| Compound | Space group | Case | Method | Result |
|---|---|---|---|---|
| CaSn2O5 | C2/c | - | MS1 | mean electron mass 0.31 electron masses |
| tetragonal Pt$_5$Au | P4/mmm | -1.2% biaxial strain in the (001) plane | SevenNet-0 (machine-learned potential) | volume 15.9 Å³ per atom |
| fluorite-type lutetium dihydride | - | - | AM05 | density of states within about 0.4 eV of the Fermi level 0.193 states/eV per atom |
| trigonal ordered Ba$_{0.25}$Sr$_{0.75}$Al$_2$ | P3m1 | - | DFT (PBEsol) | elastic constant C33 81.42 GPa; elastic constant C44 29.91 GPa; Poisson's ratio (Hill average) 0.220; longitudinal speed of sound in a polycrystal 5.112 km/s; transverse speed of sound in a polycrystal 3.065 km/s; elastic Debye temperature 352.3 K |